Calculated properties

rock-salt MgO, hydrogen–boron defect pair (Hᵢ–B_Mg), charge +1, spin 1/2, about Cs symmetry, nucleus: Mg with 6 O at 2.07 to 2.12 Å, 4.69 Å from the atom with the most spin / DD-PBE0 on HSE06 geometries (remark: this charge is never the stable one) / e²qQ/h for ²⁵Mg: 2.89 MHz / Voronoi spin population of the atom: 0.013 electrons